Calculated properties

r²SCAN+rVV10 run on trisilylamine adsorbed on clean Ti(0001), coverage 0.84 per nm², reacted: split into Si3NH3 (on Ti) and 6 × H (on Ti), 6 Si-H bonds opened (remark: may include a change of the slab's magnetic state; the slab's magnetism is unchecked; the slab's magnetism is probably much exaggerated; some Bader basins are ill defined) finished: net Bader charge on the adsorbate's original atoms = -6.47 e
r²SCAN ΔSCF on r²SCAN+rVV10 geometries run on bare Si0.5Ge0.5(100), with buckled dimers (p(2×2)), O atom (bonded to 2 Si of the surface) of reacted O2 (split into O (on Si) and O (on Ge and Si)), coverage 0.82 per nm² (remark: one random arrangement of the alloy; other products may be lower) finished: core-level O 1s binding energy (from the vacuum level of the adsorbate-free surface, calibrated to one measured line) = 535.81 eV
RPBE run on in-plane F diffusion along the coincidence interface between Rh(111) and Si-terminated 3C-SiC(111), near-coincidence 4:3 cell, rotated through 30°, SiC layer under 0.7% and 0.7% in-plane strain (remark: the same calculation in r2SCAN missed its lab check; an idealized interface) finished: segregation energy from its most stable site in bulk Rh (negative if bound) = -2.18 eV
PBE0-D3(BJ)/SMD//B3LYP-D4 run on neutral Si–N bond hydrolysis in SiF₃–NHSi(CH₃)₃ (SiCN cluster model) in water, 3 additional explicit water molecules, pure water, associative mechanism (remark: this method missed its lab check) finished: Gibbs energy of the reactant complex relative to the separated reactants (25 °C) = 20.9 kJ/mol, Gibbs energy of the first transition state relative to the separated reactants (Si-O forms, 25 °C) = 30.4 kJ/mol, Gibbs energy of the first intermediate relative to the separated reactants (adduct, 25 °C) = 16.7 kJ/mol, Gibbs energy of the second intermediate relative to the separated reactants (adduct, 25 °C) = 22.2 kJ/mol, Gibbs energy of the third intermediate relative to the separated reactants (adduct, 25 °C) = -21.4 kJ/mol, Gibbs energy of the product complex relative to the separated reactants (25 °C) = -58.9 kJ/mol
transition-state theory on r²SCAN+rVV10 run on α-cristobalite SiO2(101) with 4.9 single silanols per nm², reaction O-H* + SiCl4 + NH3 → O-SiCl3* + NH3·HCl (first ligand exchange), 1.63 nm² cell (remark: this method missed its lab check on barriers) finished: log10 of the rate constant of crossing the barrier in s⁻¹ (from the adsorbed state, 100 °C) = 6.0, log10 of the rate constant of crossing the barrier in s⁻¹ (from the adsorbed state, 200 °C) = 7.0, log10 of the rate constant of crossing the barrier in s⁻¹ (from the adsorbed state, 300 °C) = 7.7, log10 of the rate constant of crossing the barrier in s⁻¹ (from the adsorbed state, 400 °C) = 8.2
RPBE run on diffusion of the pair of substitutional Co and a vacancy on Ni sites along the Σ5 (310)[001] symmetric tilt grain boundary in CsCl-type NiAl (remark: not checked against measurements) finished: segregation energy from the same defect in bulk NiAl (negative if bound) = 0.02 eV
harmonic transition-state theory on optB88-vdW//rev-vdW-DF2 run on Co(CO)₃(NO)* → Co(CO)₂(NO)* + CO* on Co(0001) (remark: the same calculation in rev-vdW-DF2 missed its lab check on barriers; a ligand is bound by another atom than usual; the barrier may be far too high, as the top wasn't joined to the reactant; it probably has a faster way to split; no saddle, as the path falls straight to the products) finished: log10 of the forward rate constant in s⁻¹ (200 °C) = 9.6, log10 of the forward rate constant in s⁻¹ (300 °C) = 10.1, log10 of the forward rate constant in s⁻¹ (400 °C) = 10.5, log10 of the backward rate constant in s⁻¹ (300 °C, per site at unit coverages) = 7.5
HSE06-D3(BJ)//r²SCAN+rVV10 run on amorphous Si₂N₂O surface with 1.7 NH₂/nm², 3.4 OH/nm² and 3.4 NH/nm², etch step (*NH)(*O)SiF2 + HF(g) + HF(g) → (*NH)SiF3 + *OH + HF(g) (HF breaking the Si-O back bond, with a second HF as the proton's relay; once the site has reacted with 1 HF), Si centre, initial d(Si–F) = 1.58, 1.60 Å, d(Si–O) = 1.62 Å, d(Si–N) = 1.68 Å, breaking the bond initially 1.62 Å long, 1.18 nm² cell (remark: r2SCAN+rVV10 missed its lab check on barriers; a higher saddle may lie on the way; its edge-sharing tetrahedra may be unusually reactive; one patch of a glass that a learned potential made; one site of one small amorphous model; the saddle covers only a later part of the step; the surface is metastable, as it has a lower form) finished: transition-state energy (relative to the separated reactants) = 0.36 eV
PBEsol on rescaled r²SCAN geometries run on iridium monosilicide (Pnma), unsupported (101) film with a thickness of 1.66 nm, made, 24-atomic-layer slab, Ir-terminated on both sides, unrelaxed spacing of 0.21 Å to the subsurface Si layer (remark: not checked against measurements) finished: excess energy over the bulk crystal (0 K) = 0.268 eV/atom, excess energy per nominal surface area (0 K) = 2.54 J/m²
HISS run on 4H-silicon carbide, B_C–Mg_Si complex, quasi-cubic (k) C and Si sites, total magnetic moment 0 μ_B for q = -1 and 1 μ_B for q = -2, metastable configuration for q = -1 finished: mass-weighted displacement ΔQ between the charge states (-1/-2) = 0.89 amu^½ Å, largest displacement of an atom between the charge states (-1/-2) = 0.13 Å
HSE06 + one-dimensional multiphonon theory run on alpha-aluminum oxide, Sn_Al center, spin-polarized, total moment 1 μB at charge state 0 and 0 μB at charge state -1 (remark: one charge is never the lowest (negative U); such values missed their lab check badly, and real capture can be far faster) finished: direct multiphonon capture cross-section at 300 K (electron capture at charge 0) = 4.5e-15 cm², direct multiphonon capture cross-section at 150 K (electron capture at charge 0) = 4.1e-15 cm², direct multiphonon capture cross-section at 450 K (electron capture at charge 0) = 5.8e-15 cm², direct multiphonon capture coefficient at 300 K (electron capture at charge 0) = 8.6e-08 cm³/s, activation energy of the capture cross-section near 300 K (electron capture at charge 0) = 0.01 eV
r²SCAN-D4//ωB97X-D3(BJ) run on gas-phase dissociative ionization e⁻ + CoF(iPr-amd) → Co(iPr-amd) + F⁺ + 2 e⁻, iPr-amd: N,N'-diisopropylacetamidinato (remark: not checked against measurements) finished: thermochemical threshold energy at 0 K = 23.18 eV
r²SCAN+rVV10//rev-vdW-DF2 run on SiH₂I₂* → SiH₂I* + I* on Ru/Si-terminated RuSi(110) (CsCl-type) with 14.4 Si per nm² already adsorbed, lateral cell area: 0.97 nm² (remark: the same calculation in rev-vdW-DF2 missed its lab check on clean surfaces' barriers) finished: activation barrier from the adsorbed reactant = 0.74 eV, energy of the transition state relative to the gas-phase reactant = 0.20 eV
optB88-vdW//rev-vdW-DF2 run on HCHO* dissociation to HCO* + H* over Si-terminated HfSi(210) (lattice constants b < c < a) (remark: not checked against measurements) finished: reaction energy (each species adsorbed separately) = 0.24 eV
a mean-field microkinetic model on r²SCAN+rVV10//rev-vdW-DF2 (worse than guessing on published processes) run on thermal ALD of CuAl2 on Al-terminated θ-CuAl2(001) from [CuI]3, then Al(N(CH3)2)3, then H2, doses: 10 Pa for 2 s then 100 Pa for 10 s then 100 Pa for 10 s, with 5 s purges (remark: this model missed its lab check; growth may be false or begin too cold, as the functionals may put it too far downhill; growth from the precursor alone may be false; saturation is unsure, as dense layers rebuild the surface; self-limited growth, off the film's composition, with solid C favoured) finished: net Cu growth per cycle (200 °C) = 10 atoms/nm²
HSE06 run on rutile titanium dioxide (P4₂/mnm), Re_Ti center, total magnetization (μB): 1 for q = +2, 2 for q = +1, metastable minimum for q = +1 (remark: depends on the cell's size; the host also self-traps holes; such energies were too low in their lab check) finished: vertical emission energy if radiative (hole capture at charge +1) = 1.34 eV, vertical photoionization energy (hole release from charge +2) = 3.07 eV
PBEsol on HSE06 geometries run on monoclinic hafnia, Nb_Hf–Nᵢ complex, charge +1, spin 1/2, about C1 symmetry, nucleus: N with 1 O at 1.33 Å, 1 Nb at 2.09 Å and 2 Hf at 2.21 to 2.46 Å, part of the defect and with the most spin (remark: this charge is never the stable one) finished: isotropic ¹⁴N hyperfine coupling a = 9.85 MHz, axial ¹⁴N hyperfine coupling b (A∥ = a + 2b) = 25.1 MHz, net spin on the atom (in its Voronoi cell) = 0.481 electrons
PBEsol on r²SCAN geometries run on niobium monocarbide (Fm-3m), Li diffusion by exchange with a vacancy, substituting for Nb, as a complex with a vacant Nb site (remark: not checked against measurements; the ideal crystal is unstable in this method; activation energies built on it missed their lab check) finished: migration barrier (in all three dimensions) = 4.58 eV, top of the highest hop in which the guest moves (above the lowest guest-vacancy pair) = 1.88 eV
HSE06//r²SCAN+rVV10 run on hydroxyl-covered β-Ga₂O₃(010) (terminal OH: 5.8/nm², bridging OH: 5.8/nm²) after an uptake of 2.9 HF/nm², A = 1.37 nm² per surface cell (remark: the starting surface has a lower form) finished: highest occupied level of the slab's upper half (relative to vacuum) = -7.82 eV, lowest unoccupied level of the slab's upper half (relative to vacuum) = -3.07 eV
HSE06 on r²SCAN geometries run on gallium arsenide (F-43m), C_As at the As core of the vacancy-type Frank partial dislocation, b = 1/3⟨111⟩, line direction ⟨110⟩, stacking fault on (111), lowest-energy core structure found, one defect per 16.0 Å of dislocation line (remark: not checked against measurements; includes the potential of a charged line, which depends on the cell) finished: transition level above the bulk valence band (+1/-1, at the core) = 0.57 eV
rev-vdW-DF2 run on activated complex for boron diffusion into the (100) face of iridium, 1.7 boron atoms nm⁻², on the path linking the energetically preferred shallow (≤ 2.15 Å) and deeper (2.15–4.3 Å) subsurface positions (remark: the real surface reconstructs, unlike this one; the saddle leads to a state with a displaced host atom) finished: vibrational frequency of B in the fixed host (lower of two modes across the path) = 523 cm⁻¹, vibrational frequency of B in the fixed host (higher of two modes across the path) = 666 cm⁻¹
HSE06 at r²SCAN's lattice run on aluminum nitride, Nᵢ–Nᵢ complex, charge -2, Cs symmetry, local vibrational mode: the 2nd highest of 2, an asymmetric N-N-Al stretch finished: harmonic wavenumber = 1071 cm-1
binary-encounter-Bethe (BEB) theory on G0W0 levels//ωB97X-D3(BJ) run on gaseous TaI3, name: tantalum triiodide (remark: not checked against measurements; a ground state's spin is unsure) finished: total electron-impact ionization cross section at 50 eV = 22.2 Å², total electron-impact ionization cross section at 70 eV = 21.7 Å², total electron-impact ionization cross section at 100 eV = 19.8 Å², total electron-impact ionization cross section at 200 eV = 14.4 Å², total electron-impact ionization cross section at 500 eV = 7.90 Å², total electron-impact ionization cross section at 1000 eV = 4.66 Å²
optB88-vdW//rev-vdW-DF2 run on the reaction Al(C2H5)2F* → Al(C2H5)2* + F* on Al/Ru-terminated RuAl(110) (remark: this method puts whole depositions too far uphill) finished: reaction energy (each species adsorbed separately) = 0.57 eV
optB88-vdW//rev-vdW-DF2 run on Mo–N(CH₃)₂ bond scission step Mo((CH₃)₃CN)2(N(CH₃)₂)2* → Mo((CH₃)₃CN)2(N(CH₃)₂)* + N(CH₃)₂* on an Mo(110) surface carrying 14.3 Zn atoms nm⁻², lateral cell area: 1.75 nm² (remark: the same calculation in rev-vdW-DF2 missed its lab check on clean surfaces' barriers; DFT didn't follow the whole path; it binds differently on the clean surface) finished: energy of the transition state less that on the clean surface, both relative to the gas = 3.27 eV
harmonic transition-state theory on r²SCAN+rVV10//rev-vdW-DF2 run on decomposition of adsorbed CHCHCHC to adsorbed CCHCHC and adsorbed H on the silicon-terminated (10-11) face of hexagonal MoSi₂ (remark: the same calculation in rev-vdW-DF2 missed its lab check on barriers; the surface itself rearranges; a much lower path may exist) finished: log10 of the forward rate constant in s⁻¹ (200 °C) = 4.0, log10 of the forward rate constant in s⁻¹ (300 °C) = 5.7, log10 of the forward rate constant in s⁻¹ (400 °C) = 6.9, log10 of the backward rate constant in s⁻¹ (300 °C, per site at unit coverages) = 5.8
PBEsol run on adsorbate-free Ge(100) with tilted dimers in a p(2×2) arrangement, band of the rock of CH3 bonded to Si (mixed with the antisymmetric Si-C stretch of CH3 bonded to Si; the 3rd highest in wavenumber of 3 such; 2 modes per cell) at the reacting site after the step SiMe3(NMe2) → SiMe3* + NMe2*, A_cell = 1.3 nm² (remark: the product may have lower forms) finished: harmonic wavenumber (intensity-weighted mean) = 658 cm-1
r²SCAN+rVV10 run on short-circuited IrO₂(100)/Hf₀.₅Zr₀.₅O₂(001)/IrO₂(100) capacitor with a polar Pca2_1 film and O-terminated electrodes, 8 cation planes thick, ordered alloy, rutile IrO2 strained to fit the film, abrupt single-domain model, polarization counted from cubic fluorite, with 1/2 O added and 1/2 H added for each outermost cation at its top interface, polarized away from the top interface (remark: not checked against measurements; the reference film became distorted at an interface; includes any change in the interface's reconstruction) finished: energy change from the stoichiometric interface (relative to O2 and H2 at 0 K, uncorrected) = -0.85 eV per OH added
r2SCAN run on molybdenum mononitride (Pnma), C bound to the Mo vacancy, C with 1 NN N, host N off-site, incl. E_f(V_Mo), relative to diamond and pure Mo (remark: not checked against measurements; the defect's cell may have distorted, which slightly raises its energy) finished: solution energy (without zero-point energy) = 3.52 eV
RPBE//rev-vdW-DF2 run on the reaction O2* → 2 O* on Hf/N-terminated HfN(100) (remark: not checked against measurements) finished: reaction energy (each species adsorbed separately) = -3.43 eV
HSE06 run on a Si vacancy near the interface of SiO2 on 4H-SiC(1-100), 1.1 Å into the 4H-SiC from interface 2, at a site bonded to 3 C + 1 O (remark: one site in one model; its rebonding leaves an atom further out short of a bond; a broken-symmetry spin state; this method missed its lab check) finished: isotropic C-13 hyperfine coupling of the atom with the most spin (charge state -1) = 92.3 MHz
HSE06 on r²SCAN geometries run on a-InGaZnO₄ (low density, 5.24 g/cc), O atom (of a hydroxyl; neighbours Zn at 2.00 Å (which has 4 O), Zn at 2.06 Å (4 O), Zn at 2.11 Å (4 O); H at 0.987 Å; 0.99 Å from the defect) at interstitial H (charge +1; as a hydroxyl; nearest metals Zn at 2.4 Å, Zn at 2.4 Å, Zn at 2.7 Å, In at 2.8 Å and Ga at 2.9 Å) (remark: such values missed their lab check; a learned potential made the glass; includes a lasting rearrangement of the glass) finished: quadrupole coupling C_Q of ¹⁷O = -4.94 MHz, field-gradient asymmetry η = 0.54